First-principles data

[r2SCAN meta-GGA] tantalum(V) oxide (Cmmm), gadolinium at the tantalum position, 1/12 substitution: net magnetic moment of the simulation cell (spin only) = 5 μ_B, highest spin moment of any atom = 6.715 μ_B
[r2SCAN meta-GGA] Cd3AsI3 (Pm), tin at the arsenic position, 1/4 substitution: net magnetic moment of the simulation cell (spin only) = 1 μ_B, highest spin moment of any atom = 0.186 μ_B
[r2SCAN meta-GGA] AgSeF5 (Cc): ε∞ (isotropic average) = 2.639, zero-frequency electronic refractive index (directional average) = 1.625
[GGA-PBEsol] Ta2Ru3Pd3 (Pmmm), silver at the palladium position (next to 2 Pd, 6 Ru and 4 Ta), 1/12 substitution: substitution energy = 1.2 eV
[GGA-PBEsol] Al2Cu, (010)-oriented slab, slab thickness ca. 8 Å, Miller indices {110} in the underlying cubic lattice, Ni substitution at the outermost Cu positions: density of states N(E) averaged over approximately EF ± 0.2 eV = 0.365 states/eV per atom
[GGA-PBEsol] Zr2InAl (I-4m2), Cd substituting for In, 20% Cd: density of states N(E) averaged over approximately EF ± 0.4 eV = 0.681 states/eV per atom
[MACE-MPA-0 (machine-learned potential)] CaSn4O9 (C2): bulk modulus B = 82 GPa
[DFT-LDA] Y2InP (R-3m), neutral phosphorus vacancy defect, supercell size: 28 atoms: density of states N(E) averaged over approximately EF ± 0.4 eV = 0.589 states/eV per atom
[SCAN] TiNbWN3 (P3m1), neutral nitrogen vacancy defect (next to 3 Nb and 3 Ti), 24-atom supercell, referenced to the pure elements (remark: doubtful: it includes the strain energy of another functional's geometry): E_f = 4.5 eV
[r2SCAN meta-GGA] InGa3P3Sb (Pmm2): a-axis length = 4.020 Å, unit-cell parameter b = 8.164 Å, unit-cell parameter c = 5.706 Å
[HSE06 hybrid DFT] Ca2YAu2AgIn3 (Amm2), (010)-oriented surface, 6.8 Å slab: workfunction = 3.0 eV
[HSE03] Cs2GeBr6 (Fm-3m), (110)-oriented surface, 15.1 Å slab: conduction band minimum below the vacuum level = 5.0 eV